{"compound": "LaAcO2Te", "space_group": "P4/mmm", "system": "temperature: 300", "method": "Boltzmann equation in PET-MAD, on a structure that the potential relaxed and DFT didn't", "share of the lattice thermal conductivity that is tunnelling between modes at 300 K by the Boltzmann equation in a learned potential [%]": 2, "share of the heat-carrying phonons' scattering that is by four-phonon collisions at 300 K by the Boltzmann equation in a learned potential [%]": 11, "free path beyond which half of the heat is carried at 300 K by the Boltzmann equation in a learned potential [nm]": 33.3}
{"compound": "Na3TlGeO4", "space_group": "P63", "system": "temperature: 300", "method": "Boltzmann equation in PET-MAD, on a structure that the potential relaxed and DFT didn't", "share of the lattice thermal conductivity that is tunnelling between modes at 300 K by the Boltzmann equation in a learned potential [%]": 17, "share of the heat-carrying phonons' scattering that is by four-phonon collisions at 300 K by the Boltzmann equation in a learned potential [%]": 7, "free path beyond which half of the heat is carried at 300 K by the Boltzmann equation in a learned potential [nm]": 40.1, "lattice thermal conductivity along a at 300 K by the Boltzmann equation in a learned potential [W/(m K)]": 1.64, "lattice thermal conductivity along b at 300 K by the Boltzmann equation in a learned potential [W/(m K)]": 1.64, "lattice thermal conductivity along c at 300 K by the Boltzmann equation in a learned potential [W/(m K)]": 2.27}
{"compound": "rhombohedral Sr3UO6", "space_group": "R3", "system": "temperature: 300", "method": "Boltzmann equation in PET-OMat, on a structure that the potential relaxed and DFT didn't", "share of the lattice thermal conductivity that is tunnelling between modes at 300 K by the Boltzmann equation in a learned potential [%]": 11, "share of the heat-carrying phonons' scattering that is by four-phonon collisions at 300 K by the Boltzmann equation in a learned potential [%]": 5, "free path beyond which half of the heat is carried at 300 K by the Boltzmann equation in a learned potential [nm]": 35.4}
{"compound": "monoclinic RhSiS", "space_group": "P2_1/c", "system": "temperature: 300", "method": "Boltzmann equation in PET-MAD, on a structure that the potential relaxed and DFT didn't", "share of the lattice thermal conductivity that is tunnelling between modes at 300 K by the Boltzmann equation in a learned potential [%]": 0.0, "share of the heat-carrying phonons' scattering that is by four-phonon collisions at 300 K by the Boltzmann equation in a learned potential [%]": 3, "free path beyond which half of the heat is carried at 300 K by the Boltzmann equation in a learned potential [nm]": 107.4}
{"compound": "rhombohedral AgIn2Se3I", "space_group": "R-3m", "system": "temperature: 300", "method": "Boltzmann equation in PET-MAD, on a structure that the potential relaxed and DFT didn't", "share of the lattice thermal conductivity that is tunnelling between modes at 300 K by the Boltzmann equation in a learned potential [%]": 20, "share of the heat-carrying phonons' scattering that is by four-phonon collisions at 300 K by the Boltzmann equation in a learned potential [%]": 17, "free path beyond which half of the heat is carried at 300 K by the Boltzmann equation in a learned potential [nm]": 19.0}
{"compound": "orthorhombic NaScGeO4", "space_group": "Pnma", "system": "temperature: 300", "method": "Boltzmann equation in PET-MAD, on a structure that the potential relaxed and DFT didn't", "share of the lattice thermal conductivity that is tunnelling between modes at 300 K by the Boltzmann equation in a learned potential [%]": 7, "share of the heat-carrying phonons' scattering that is by four-phonon collisions at 300 K by the Boltzmann equation in a learned potential [%]": 5, "free path beyond which half of the heat is carried at 300 K by the Boltzmann equation in a learned potential [nm]": 17.3}
{"compound": "rhombohedral SrCeN2", "space_group": "R-3m", "system": "temperature: 300", "method": "Boltzmann equation in PET-OMat, on a structure that the potential relaxed and DFT didn't", "share of the lattice thermal conductivity that is tunnelling between modes at 300 K by the Boltzmann equation in a learned potential [%]": 4, "share of the heat-carrying phonons' scattering that is by four-phonon collisions at 300 K by the Boltzmann equation in a learned potential [%]": 7, "free path beyond which half of the heat is carried at 300 K by the Boltzmann equation in a learned potential [nm]": 12.4}
{"compound": "Sr2UN3Br", "space_group": "P63/mmc", "system": "temperature: 300", "method": "Boltzmann equation in PET-OMat, on a structure that the potential relaxed and DFT didn't", "share of the lattice thermal conductivity that is tunnelling between modes at 300 K by the Boltzmann equation in a learned potential [%]": 3, "share of the heat-carrying phonons' scattering that is by four-phonon collisions at 300 K by the Boltzmann equation in a learned potential [%]": 11, "free path beyond which half of the heat is carried at 300 K by the Boltzmann equation in a learned potential [nm]": 25.5}